DFT results

an isolated pair of neutral Ca and Ir atoms, lowest electronic state found, head-on collision, by centre-of-mass energy / scalar-relativistic ωB97M-V (remark: not checked against measurements; lacks spin-orbit coupling, which matters here) / minimum internuclear distance at a collision energy of 1 eV 1.756 Å / minimum internuclear distance at a collision energy of 3 eV 1.659 Å / minimum internuclear distance at a collision energy of 10 eV 1.498 Å / minimum internuclear distance at a collision energy of 30 eV 1.309 Å / minimum internuclear distance at a collision energy of 100 eV 1.068 Å
an isolated pair of neutral Be and Rb atoms, lowest electronic state found, head-on collision, by centre-of-mass energy / scalar-relativistic PBE0 (remark: not checked against measurements) / minimum internuclear distance at a collision energy of 1000 eV 0.3394 Å / minimum internuclear distance at a collision energy of 3000 eV 0.1983 Å
Rh + Tl system (two neutral atoms in free space), lowest-energy state found, zero impact parameter, as a function of c.m. collision energy / scalar-relativistic ωB97M-V (remark: not checked against measurements) / minimum internuclear distance at a collision energy of 300 eV 0.998 Å / minimum internuclear distance at a collision energy of 1000 eV 0.750 Å / minimum internuclear distance at a collision energy of 3000 eV 0.551 Å
N + Al system (two neutral atoms in free space), lowest-energy state found, zero impact parameter, as a function of c.m. collision energy / scalar-relativistic ωB97M-V (remark: not checked against measurements) / minimum internuclear distance at a collision energy of 1000 eV 0.2973 Å / minimum internuclear distance at a collision energy of 3000 eV 0.1675 Å
B + Cr system (two neutral atoms in free space), lowest-energy state found, zero impact parameter, as a function of c.m. collision energy / scalar-relativistic MP2 (remark: not checked against measurements) / minimum internuclear distance at a collision energy of 1000 eV 0.3099 Å / minimum internuclear distance at a collision energy of 3000 eV 0.1877 Å
an isolated pair of neutral Mg atoms, lowest electronic state found, head-on collision, by centre-of-mass energy / scalar-relativistic PBE0 (remark: not checked against measurements) / minimum internuclear distance at a collision energy of 1000 eV 0.3458 Å / minimum internuclear distance at a collision energy of 3000 eV 0.2115 Å
Zr + Te system (two neutral atoms in free space), lowest-energy state found, zero impact parameter, as a function of c.m. collision energy / scalar-relativistic ωB97M-V (remark: not checked against measurements) / minimum internuclear distance at a collision energy of 1000 eV 0.704 Å / minimum internuclear distance at a collision energy of 3000 eV 0.4995 Å
an isolated pair of neutral S and I atoms, lowest electronic state found, head-on collision, by centre-of-mass energy / scalar-relativistic CCSD(T) (remark: not checked against measurements) / minimum internuclear distance at a collision energy of 1000 eV 0.584 Å
an isolated pair of neutral Te and Cs atoms, lowest electronic state found, head-on collision, by centre-of-mass energy / scalar-relativistic LDA (remark: not checked against measurements) / minimum internuclear distance at a collision energy of 1000 eV 0.748 Å / minimum internuclear distance at a collision energy of 3000 eV 0.536 Å
an isolated pair of neutral He and N atoms, lowest electronic state found, head-on collision, by centre-of-mass energy / scalar-relativistic r²SCAN (remark: not checked against measurements) / minimum internuclear distance at a collision energy of 1000 eV 0.1141 Å / minimum internuclear distance at a collision energy of 3000 eV 0.0505 Å
Ne + Cr system (two neutral atoms in free space), lowest-energy state found, zero impact parameter, as a function of c.m. collision energy / scalar-relativistic MP2 (remark: not checked against measurements) / minimum internuclear distance at a collision energy of 1 eV 1.952 Å / minimum internuclear distance at a collision energy of 3 eV 1.652 Å / minimum internuclear distance at a collision energy of 10 eV 1.352 Å / minimum internuclear distance at a collision energy of 30 eV 1.106 Å / minimum internuclear distance at a collision energy of 100 eV 0.814 Å / minimum internuclear distance at a collision energy of 300 eV 0.586 Å
Li + Zn system (two neutral atoms in free space), lowest-energy state found, zero impact parameter, as a function of c.m. collision energy / scalar-relativistic PBE0 (remark: not checked against measurements) / minimum internuclear distance at a collision energy of 1 eV 1.935 Å / minimum internuclear distance at a collision energy of 3 eV 1.588 Å / minimum internuclear distance at a collision energy of 10 eV 1.190 Å / minimum internuclear distance at a collision energy of 30 eV 0.889 Å / minimum internuclear distance at a collision energy of 100 eV 0.636 Å / minimum internuclear distance at a collision energy of 300 eV 0.4327 Å
Co + Mo system (two neutral atoms in free space), lowest-energy state found, zero impact parameter, as a function of c.m. collision energy / scalar-relativistic ωB97M-V (remark: not checked against measurements) / minimum internuclear distance at a collision energy of 1000 eV 0.599 Å / minimum internuclear distance at a collision energy of 3000 eV 0.420 Å
Ni + Pb system (two neutral atoms in free space), lowest-energy state found, zero impact parameter, as a function of c.m. collision energy / scalar-relativistic MP2 (remark: not checked against measurements; lacks spin-orbit coupling, which matters here; far from CCSD(T), as second order isn't enough) / minimum internuclear distance at a collision energy of 1 eV 1.752 Å / minimum internuclear distance at a collision energy of 3 eV 1.698 Å / minimum internuclear distance at a collision energy of 10 eV 1.575 Å
an isolated pair of neutral Si and W atoms, lowest electronic state found, head-on collision, by centre-of-mass energy / scalar-relativistic PBE0 (remark: not checked against measurements) / minimum internuclear distance at a collision energy of 300 eV 0.795 Å / minimum internuclear distance at a collision energy of 1000 eV 0.562 Å / minimum internuclear distance at a collision energy of 3000 eV 0.3933 Å
Se + Hg system (two neutral atoms in free space), lowest-energy state found, zero impact parameter, as a function of c.m. collision energy / scalar-relativistic PBE0 (remark: not checked against measurements) / minimum internuclear distance at a collision energy of 1 eV 2.018 Å / minimum internuclear distance at a collision energy of 3 eV 1.879 Å / minimum internuclear distance at a collision energy of 10 eV 1.670 Å / minimum internuclear distance at a collision energy of 30 eV 1.441 Å / minimum internuclear distance at a collision energy of 100 eV 1.175 Å / minimum internuclear distance at a collision energy of 300 eV 0.941 Å
an isolated pair of neutral P and Ba atoms, lowest electronic state found, head-on collision, by centre-of-mass energy / scalar-relativistic r²SCAN (remark: not checked against measurements) / minimum internuclear distance at a collision energy of 1 eV 1.957 Å / minimum internuclear distance at a collision energy of 3 eV 1.860 Å / minimum internuclear distance at a collision energy of 10 eV 1.665 Å / minimum internuclear distance at a collision energy of 30 eV 1.426 Å / minimum internuclear distance at a collision energy of 100 eV 1.127 Å / minimum internuclear distance at a collision energy of 300 eV 0.830 Å
K + Au system (two neutral atoms in free space), lowest-energy state found, zero impact parameter, as a function of c.m. collision energy / scalar-relativistic ωB97M-V (remark: not checked against measurements) / minimum internuclear distance at a collision energy of 1 eV 2.001 Å / minimum internuclear distance at a collision energy of 3 eV 1.871 Å / minimum internuclear distance at a collision energy of 10 eV 1.639 Å / minimum internuclear distance at a collision energy of 30 eV 1.385 Å / minimum internuclear distance at a collision energy of 100 eV 1.101 Å / minimum internuclear distance at a collision energy of 300 eV 0.859 Å
Ar + Lu system (two neutral atoms in free space), lowest-energy state found, zero impact parameter, as a function of c.m. collision energy / scalar-relativistic MP2 (remark: not checked against measurements) / minimum internuclear distance at a collision energy of 1 eV 2.437 Å / minimum internuclear distance at a collision energy of 3 eV 2.049 Å / minimum internuclear distance at a collision energy of 10 eV 1.701 Å / minimum internuclear distance at a collision energy of 30 eV 1.392 Å / minimum internuclear distance at a collision energy of 100 eV 1.075 Å / minimum internuclear distance at a collision energy of 300 eV 0.825 Å
an isolated pair of neutral V and Au atoms, lowest electronic state found, head-on collision, by centre-of-mass energy / scalar-relativistic ωB97M-V (remark: not checked against measurements) / minimum internuclear distance at a collision energy of 1000 eV 0.644 Å / minimum internuclear distance at a collision energy of 3000 eV 0.4613 Å
V + Ni system (two neutral atoms in free space), lowest-energy state found, zero impact parameter, as a function of c.m. collision energy / scalar-relativistic ωB97M-V (remark: not checked against measurements) / minimum internuclear distance at a collision energy of 1000 eV 0.514 Å / minimum internuclear distance at a collision energy of 3000 eV 0.3543 Å
an isolated pair of neutral Cr and Sb atoms, lowest electronic state found, head-on collision, by centre-of-mass energy / scalar-relativistic PBE0 (remark: not checked against measurements) / minimum internuclear distance at a collision energy of 1000 eV 0.612 Å / minimum internuclear distance at a collision energy of 3000 eV 0.4328 Å
Sn + Sb system (two neutral atoms in free space), lowest-energy state found, zero impact parameter, as a function of c.m. collision energy / scalar-relativistic Hartree-Fock (remark: not checked against measurements) / minimum internuclear distance at a collision energy of 1 eV 2.241 Å / minimum internuclear distance at a collision energy of 3 eV 2.076 Å / minimum internuclear distance at a collision energy of 10 eV 1.817 Å / minimum internuclear distance at a collision energy of 30 eV 1.549 Å / minimum internuclear distance at a collision energy of 100 eV 1.252 Å / minimum internuclear distance at a collision energy of 300 eV 1.002 Å
P + Ni system (two neutral atoms in free space), lowest-energy state found, zero impact parameter, as a function of c.m. collision energy / scalar-relativistic MP2 (remark: not checked against measurements) / minimum internuclear distance at a collision energy of 30 eV 1.100 Å / minimum internuclear distance at a collision energy of 100 eV 0.874 Å / minimum internuclear distance at a collision energy of 300 eV 0.681 Å / minimum internuclear distance at a collision energy of 1000 eV 0.4659 Å / minimum internuclear distance at a collision energy of 3000 eV 0.3117 Å